Calculated properties

Al2GaAs3 (space group Imm2, no. 44) / r2SCAN meta-GGA / volume per atom 22.8 A^3/atom